Computed values

| Crystal | Functional | Initial-state Ta-O bond length for the ligand that is lost [Å] | Total Mayer-Wiberg bond order to the leaving ligand | Relaxed force constant of the dissociating bond [N/m] | sum of Bader atomic charges over the leaving ligand in the reactant [e] | Electronic dissociation energy to unrelaxed fragments [kJ/mol] |
|---|---|---|---|---|---|---|
| gas-phase reaction Ta(NEt)(OiPr)3 → Ta(NEt)(OiPr)2 + OiPr | PBE0-D3(BJ) | 1.897 | 0.93 | 391 | -0.61 | 504 |